Task: estimate the r2SCAN+rVV10 result for an MFM capacitor at 0 V (ferroelectric: Pca21 Hf$_{0.5}$Zr$_{0.5}$O$_{2}$ (111), both electrodes: Ir (111)) (6 cation planes thick, ordered alloy, fcc Ir strained to fit the film, abrupt single-domain model, polarization counted from cubic fluorite, with 1/2 F added for each outermost cation at its top interface, polarized away from the top interface) (remark: not checked against measurements).
Answer: internal electric field along the film normal (positive along the polarization) -0.2 MV/cm